* beta-LiSn [I41/amd], r2SCAN structure: LAK + Boltzmann transport with a constant mean free path (remark: not checked against measurements) orbital magnetoresistance with the field perpendicular to the current (three-axis average, field × mean free path = 100 T nm) 4.3 %, orbital magnetoresistance with the field perpendicular to the current (three-axis average, field × mean free path = 1000 T nm) 93 %, longitudinal orbital MR ratio [ρ(B) − ρ(0)]/ρ(0) at Bℓ = 100 T nm, three-axis mean 2.5 %, longitudinal orbital MR ratio [ρ(B) − ρ(0)]/ρ(0) at Bℓ = 1000 T nm, three-axis mean 34 %
* NiLaSi [I4_1md], structure optimized with r2SCAN: LAK + Boltzmann transport with a constant mean free path (remark: not checked against measurements) orbital magnetoresistance with the field perpendicular to the current (three-axis average, field × mean free path = 100 T nm) 1.3 %, orbital magnetoresistance with the field perpendicular to the current (three-axis average, field × mean free path = 1000 T nm) 34 %, longitudinal orbital MR ratio [ρ(B) − ρ(0)]/ρ(0) at Bℓ = 100 T nm, three-axis mean 0.43 %, longitudinal orbital MR ratio [ρ(B) − ρ(0)]/ρ(0) at Bℓ = 1000 T nm, three-axis mean 9.3 %
* Al2Mg [I4_1/amd], structure optimized with r2SCAN: r²SCAN + Boltzmann transport with a constant mean free path (remark: not checked against measurements) orbital magnetoresistance with the field perpendicular to the current (three-axis average, field × mean free path = 100 T nm) 7.8 %, orbital magnetoresistance with the field perpendicular to the current (three-axis average, field × mean free path = 1000 T nm) 110 %, longitudinal orbital MR ratio [ρ(B) − ρ(0)]/ρ(0) at Bℓ = 100 T nm, three-axis mean 4.6 %, longitudinal orbital MR ratio [ρ(B) − ρ(0)]/ρ(0) at Bℓ = 1000 T nm, three-axis mean 49 %
* Au5Sr [P6/mmm], structure optimized with r2SCAN: LAK + Boltzmann transport with a constant mean free path (remark: not checked against measurements) orbital magnetoresistance with the field perpendicular to the current (three-axis average, field × mean free path = 100 T nm) 3.8 %, orbital magnetoresistance with the field perpendicular to the current (three-axis average, field × mean free path = 1000 T nm) 65 %, longitudinal orbital MR ratio [ρ(B) − ρ(0)]/ρ(0) at Bℓ = 100 T nm, three-axis mean 2.0 %, longitudinal orbital MR ratio [ρ(B) − ρ(0)]/ρ(0) at Bℓ = 1000 T nm, three-axis mean 28 %
* GaHf2Sb3 [P-4m2], structure optimized with r2SCAN: PBEsol + Boltzmann transport with a constant mean free path (remark: not checked against measurements) orbital magnetoresistance with the field perpendicular to the current (three-axis average, field × mean free path = 100 T nm) 1.1 %, orbital magnetoresistance with the field perpendicular to the current (three-axis average, field × mean free path = 1000 T nm) 49 %, longitudinal orbital MR ratio [ρ(B) − ρ(0)]/ρ(0) at Bℓ = 100 T nm, three-axis mean 0.37 %, longitudinal orbital MR ratio [ρ(B) − ρ(0)]/ρ(0) at Bℓ = 1000 T nm, three-axis mean 12 %
* LaPt4Ge12 [Im-3], r2SCAN structure: PBEsol + Boltzmann transport with a constant mean free path (remark: not checked against measurements) orbital magnetoresistance with the field perpendicular to the current (three-axis average, field × mean free path = 100 T nm) 6.2 %, orbital magnetoresistance with the field perpendicular to the current (three-axis average, field × mean free path = 1000 T nm) 120 %, longitudinal orbital MR ratio [ρ(B) − ρ(0)]/ρ(0) at Bℓ = 100 T nm, three-axis mean 3.4 %, longitudinal orbital MR ratio [ρ(B) − ρ(0)]/ρ(0) at Bℓ = 1000 T nm, three-axis mean 44 %
* Rh2CaP2 [I4/mmm], structure optimized with r2SCAN: PBEsol + Boltzmann transport with a constant mean free path (remark: not checked against measurements) orbital magnetoresistance with the field perpendicular to the current (three-axis average, field × mean free path = 100 T nm) 1.9 %, orbital magnetoresistance with the field perpendicular to the current (three-axis average, field × mean free path = 1000 T nm) 63 %, longitudinal orbital MR ratio [ρ(B) − ρ(0)]/ρ(0) at Bℓ = 100 T nm, three-axis mean 0.91 %, longitudinal orbital MR ratio [ρ(B) − ρ(0)]/ρ(0) at Bℓ = 1000 T nm, three-axis mean 17 %
* Au2Lu5Te2 [Cmce], r2SCAN-relaxed structure, b < c < a: PBEsol + Boltzmann transport with a constant mean free path (remark: not checked against measurements; without dispersion, so weakly bound layers or chains may lie too far apart) orbital magnetoresistance with the field perpendicular to the current (three-axis average, field × mean free path = 100 T nm) 3.9 %, orbital magnetoresistance with the field perpendicular to the current (three-axis average, field × mean free path = 1000 T nm) 91 %, longitudinal orbital MR ratio [ρ(B) − ρ(0)]/ρ(0) at Bℓ = 100 T nm, three-axis mean 2.1 %, longitudinal orbital MR ratio [ρ(B) − ρ(0)]/ρ(0) at Bℓ = 1000 T nm, three-axis mean 33 %